Calculated properties

ordered Mg$_2$In$_{0.5}$Ga$_{2.5}$ [P4/mmm, tetragonal] / r²SCAN / In 5s projected DOS at the Fermi level (states/eV per In atom): 0.17 / In 5p projected DOS at the Fermi level (states/eV per In atom): 0.19 / Ga 4s projected DOS at the Fermi level (states/eV per Ga atom): 0.096 / Ga 4p projected DOS at the Fermi level (states/eV per Ga atom): 0.40